LiMg2Ga (#225), substitutional aluminum impurity at the lithium site (Al(Li)), 1 out of 8 | DFT-LDA | substitution energy: 0.88 eV
A15 V3Si (Pm-3n), neutral Si vacancy, 32-atom cell, Si-rich | DFT (PBEsol) | formation energy: 5.27 eV
magnesium iodide, nanosheet | DFT (PBEsol) | electron affinity: 2.74 eV
TiGe2SiO8 (#59) | PBEsol+U | hole mass (harmonic mean over directions): 1.452 m_e
InSc2BN4 (#8), (010) facet, 3.4-Å-thick slab | DFT (PBEsol) (remark: doubtful: the cells may differ in a second way, such as a distortion that only some of them made, so their differences needn't come from the stated change) | electron affinity: 3.47 eV
Ga4B2P5Sb (#156), neutral phosphorus-on-boron antisite defect (P(B)) (site 2 of 2), pure-element reservoirs, 36-atom supercell | r2SCAN+D3(BJ)-ATM | formation energy: 0.20 eV
NbWCN (Cm), (010) surface, 4.4 Å film | DFT-LDA | mean distance to the nearest neighbour: 2.053 Å | distance between the film's outermost nuclei: 2.837 Å | shortest distance between two atoms: 1.974 Å
Ga2Al3P3As2 (Imm2), (100) surface, 7.9 Å film | PW91 | ionization energy: 5.50 eV